Calculated properties

Crystal	Case	Functional	Remark	Result
indium monoarsenide (InAs)	As-site N (NAs), charge state 0, defect concentration 1×10²⁰ cm⁻³, T = 300 K, within the RTA	HSE06 (partly with r2SCAN force constants) + T-matrix and Boltzmann transport	the same calculation in r2SCAN missed its lab check	phonon frequency (below which 50% of the heat is carried) 1.0 THz; phonon mean free path (below which 50% of the heat is carried) 470 nm
polar orthorhombic (Pca21) Hf0.5Zr0.5O2	(101) film, biaxial strain ε = +1%, one quasi-random cation arrangement in a Hf16Zr16O64 cell	DFT (r2SCAN)	not checked against measurements	lattice constant a 5.270 Å; lattice constant b 5.101 Å; lattice constant c 5.081 Å
amorphous-phase InGaZnO4	O atom (bonded to 2 In and 1 Ga; 2.33 Å from the defect) at an O vacancy holding two H (charge +2; as one H on metal and a hydroxyl; the missing O was bonded to 3 In and 1 Zn; nearest metals In at 1.8 Å, Zn at 2.0 Å, In at 2.4 Å, In at 2.6 Å and Ga at 3.5 Å)	HSE06 on r2SCAN geometries	such values missed their lab check; a learned potential made the glass; includes a lasting rearrangement of the glass	quadrupole coupling C_Q of ¹⁷O 6.75 MHz
Cu dissolved interstitially in a-SiCN:H with 39% H	ensemble mean over amorphous models, lowest-energy site in each	r2SCAN+rVV10 on r2SCAN geometries	not checked against measurements; the glass is a bond-switching model	transition level above valence band (+1/-1) 1.86 eV
the reactant complex of the gas-phase abstraction Ru(cymene)(chd) + OH → Ru(cyclo[C(C(CH3)2)CHCHC(CH3)CHCH])(chd) + H2O	doublet; chd: 1,3-cyclohexadiene, cymene: p-cymene	ωB97X-D3(BJ)	-	entropy at 298 K and 1 bar relative to the separated reactants -118.7 J/(mol K); Ru-O distance (additional bond between the two reactants) 1.96 Å; Ru-O Mayer bond order (additional bond between the two reactants) 0.81; total Hirshfeld charge on the first reactant's atoms 0.31 e; net spin population on the first reactant's atoms 0.97
Pt(001)/P4mm-PbTiO3(001)/Pt(001) junction in short circuit	17 cation planes thick, ending in TiO2, fcc Pt strained to fit the film, abrupt single-domain model, with Zr in place of all the outermost cations at its top interface, polarized away from the top interface	PBEsol on r2SCAN+rVV10 geometries	not checked against measurements	out-of-plane electric field in the film (negative if it opposes the polarization) -0.1 MV/cm
thermal ALD of TiSi2 on Si-terminated C49-TiSi2(021) (axes a < c < b) from TiCl4, then SiH2Cl2	doses: 10 Pa for 2 s then 100 Pa for 10 s, with 5 s purges	a mean-field microkinetic model on r2SCAN+rVV10//rev-vdW-DF2 (worse than guessing on published processes)	this model missed its lab check; saturation is unsure, as dense layers rebuild the surface; etching; that may be false, as this functional puts deposition too far uphill	net Si growth per cycle (400 °C) -0.82 atoms/nm²; net Ti growth per cycle (400 °C) -0.41 atoms/nm²
t-HfO2:La (P42/nmc) with 12.5% La on the cation sublattice and 3.12% charge-compensating V_O on the O sublattice	epitaxial constraint: polar phase (111), biaxial strain 0%, orientation of lowest energy for this phase, 1 SQS, Hf28La4O62	DFT (LDA)	not checked against measurements; the tetragonal cell is distorted, and is tetragonal only on average; nearer to cubic than to tetragonal	mean optical permittivity 5.12